CuPb5 (P4/mmm, no. 123) was studied in SevenNet-0 (machine-learned potential), where its volume equals 28.4 Å³ per atom.

Within MACE-MPA-0 (machine-learned potential), MgCd2Te3 (Cc, no. 9) is found to have a volume of 36.1 Å³ per atom.

Within DFT-LDA, Ti4MnAu3 (P4/mmm, no. 123) (remark: doubtful) is found to have a volume of 15.0 Å³ per atom.

Within PET-OMat-S (machine-learned potential), AgNi2IO6 (R3, no. 146) (remark: not the ground state) is found to have a volume of 12.0 Å³ per atom.

Hf3Si3N8 (R3, no. 146) was studied in MS2, where its volume equals 11.5 Å³ per atom.

Within PET-OMat-S (machine-learned potential), SiCP2 (P21, no. 4) is found to have a volume of 14.5 Å³ per atom.

Within PET-OMat-S (machine-learned potential), NbMoRuCu (F-43m, no. 216) is found to have a volume of 15.0 Å³ per atom.

Within GGA-PBEsol, Cu2CdSe4 (I41/a, no. 88) is found to have a volume of 20.4 Å³ per atom.

Within PET-MAD-S 1.6 (machine-learned potential), Ba4AsTe3 (Pm-3m, no. 221) is found to have a volume of 42.2 Å³ per atom.

carbon bisulfide (Pbcn, no. 60) (at 0.5 GPa) was studied in HSE06+D3, where its volume equals 27.2 Å³ per atom.

NiCu6 (C2/m) (+0.75% uniaxial strain along [010]) was studied in MEAM (force field), where its volume equals 11.7 Å³ per atom.

Within GGA-PBEsol, Ba3SrSi2O8 (Amm2) is found to have a volume of 13.3 Å³ per atom.

Ce3Co2Zn2 (C2/m, no. 12) (at 3 GPa) was studied in GGA-PBEsol, where its volume equals 18.2 Å³ per atom.

Within GGA-PBEsol, V6Cu3Ag (Amm2, no. 38) is found to have a volume of 13.0 Å³ per atom.

Sr4AsBr5 (C2/m) was studied in GGA-PBEsol, where its volume equals 35.4 Å³ per atom.

LaGd3Cd12 (P-6m2, no. 187) was studied in PET-OMat-S (machine-learned potential), where its volume equals 25.1 Å³ per atom.